First-principles data

V_O with added N near the a-HfO2/a-In2O3 interface, 0.0 Å into the a-HfO2 from interface 1 by HSE06 (remark: one site in one model; shallow levels aren't counted; includes a wider rearrangement of the stack) -> stable charge with the Fermi level at the VBM of amorphous In2O3 4 e, stable charge with the Fermi level at the CBM of amorphous In2O3 -1 e